According to MACE-MPA-0+D3(BJ) (machine-learned potential), KNa₂Sc₃Se₆ (Cm, monoclinic) has a volume of 23.8 Å³ per atom.
According to rVV10, HHfISe (Cm, monoclinic) has a volume of 21.1 Å³ per atom.
At the PBEsol level, B₄MoNbV₂ (Amm2, orthorhombic) shows a volume of 9.8 Å³ per atom.
According to LDA, Ta3HfC4 (Pmmm) has a volume of 11.1 Å³ per atom.
At the SOGGA level, Al₄CoRu₂ (R-3m, rhombohedral) (+2% axial strain in the [11-20] direction) shows a volume of 14.1 Å³ per atom.
At the GFN1-xTB (tight binding) level, Al₃GaInP₅ (Imm2, orthorhombic) ((001) plane strained biaxially by -1%) shows a volume of 22.3 Å³ per atom.
According to LDA, Mg3Hg2Te5 (R3m) (at 4 GPa) has a volume of 30.4 Å³ per atom.
At the HSE06 level, HgLaMg₂P₃ (P6₃/mmc, hexagonal) (+1.2% axial strain in the [11-20] direction) shows a volume of 24.1 Å³ per atom.
At the rev-vdW-DF2 level, L21 GeRu₂Ti shows a volume of 14.0 Å³ per atom.
At the TM level, Br₂ClK₃ (P-3m1, trigonal) shows a volume of 33.3 Å³ per atom.
According to PBEsol, HfMgSc₂ (P4/mmm, tetragonal) has a volume of 22.6 Å³ per atom.
At the PBEsol level, ScSe₂Y (R-3m, rhombohedral) shows a volume of 21.3 Å³ per atom.